NiFe2O4 (I212121) | r2SCAN+U | density ρ 5.29 g/cm³ | energy above the convex hull of competing phases 22 meV per atom [measured: NiFe2O4 (spinel, Fd-3m): density = 5.38 g/cm³ (298 K)]
Ca₇LaNi₄Co₄N₈ (Pmm2), double counting: fixed, bands: r2scan, kelvin: 600 | r2SCAN+DMFT at 600 K with a fixed double counting | percentage of magnetic-ion-derived states at the poorer edge of the DMFT gap E_g, reported as 0 if E_g is zero or set by a wide band 0.00 %
Pr2Co2In (I41/amd) | r²SCAN (remark: 4f moments left out) | largest site-resolved magnetic moment 1.58 Bohr magnetons | μ_0M 0.19 T | magnitude of the spin polarisation P at the Fermi energy 23 % | energy gain of the FM state over the most stable alternative spin configuration 15 meV per magnetic atom
NdMn₂Ge₂ (I4/mmm) | r²SCAN | volume per atom 19.0 Å³/atom
CuRuO₃ (P-1) | r²SCAN | density ρ 6.51 g/cm³ | energy above the convex hull of competing phases 91 meV per atom | cohesive energy 4.68 eV per atom | Fermi-level density of states 0.10 per eV per atom
Ti₂MoFe₆(0001) surface (R-3m) | PBEsol | surface energy σ 3.26 J m⁻²
MnFe₂O₄ (R-3) | r2SCAN+U | magnetization allowing for noncollinear spins 0.28 T | stabilization energy of the lowest collinear or noncollinear state relative to the ferromagnet 279 meV per magnetic atom
Co₂ZnSi(103) surface (P4/mmm) | r²SCAN | surface energy σ 2.02 J m⁻²
CoZnB (P-1) | r²SCAN | density ρ 7.41 g/cm³ | energy above the convex hull of competing phases 37 meV per atom | cohesive energy 4.29 eV per atom | Fermi-level density of states 0.20 per eV per atom
SrAg₃GaSe₄ (C2/c) | r²SCAN | magnetic moment 0.00 Bohr magnetons per atom
Ca3N2 (P63/mmc) | a fit to the RPA's screening (on r2SCAN's bands) | inverse screening length 1.26 Å⁻¹
FeGeTe₃ (P2₁/m) | r2SCAN+rVV10 | enthalpy of formation -0.02 eV per atom
In₂WN₄ (Cmcm) | r²SCAN | theoretical E_g^dir 1.75 eV
SrFe₂ScAsO₃(110) surface (I4mm) | r²SCAN | surface energy σ 0.98 J m⁻²
Ag₂In₂Te₃S (C2) | r2SCAN+rVV10 | bulk modulus B 45 GPa
Na₅LiB₆O₁₂ (C2) | HSE06 | theoretical E_g^dir 6.04 eV